Calculated properties

* SnHgSe3 (P3m1, no. 156), +1.2% [11-20] uniaxial strain: PBE+D3(BJ) electronic density of states near the Fermi level (within about 0.2 eV) 0.515 states/eV per atom, strain energy per atom 0.529 meV/atom, uniaxial stress (tension positive) 0.552 GPa
* NiCoIrSi6 (I4mm, no. 107): PBE lattice constant a 3.864 Å, length of lattice vector c 16.77 Å, mass density 6.345 g/cm^3, mean NN distance 2.353 Å, shortest Ir–neighbor distance in the first coordination shell 2.448 Å, longest Ir bond length in the first coordination shell 2.481 Å
* B1 AgCl: PBEsol calculated bandgap energy 0.97 eV [experiment: band gap 3.25 eV (indirect)]
* Nb3TaAs2Sb2 (Cm, no. 8): PBE softest optical mode frequency at q = 0 (negative if unstable) 93.22 1/cm